| Compound | System | Method | Remark | Distance of the departing nitrogen atom from the attacked silicon atom [angstrom] | Distance of the molecule's attacking hydrogen atom from the attacked silicon atom [angstrom] | Distance between the molecule's attacking and transferred hydrogen atoms [angstrom] | r(leaving N···transferred H) [angstrom] |
|---|---|---|---|---|---|---|---|
| hydrogenated amorphous silicon carbonitride (SiCN:H) with 21% H (modelled as Si46N32C26H28) | reaction Si-N + H2 → Si-H + H-N of one molecule with one Si-N bond, at one 1.81 Å bond picked as typical, with the attacked Si bonded to 3 N and 1 C, and the leaving N to 3 Si at angles of 113° and 121° to the bond, in the product | r2SCAN+rVV10 | the glass is a bond-switching model; other bonds change too | 2.70 | 1.46 | 1.88 | 1.02 |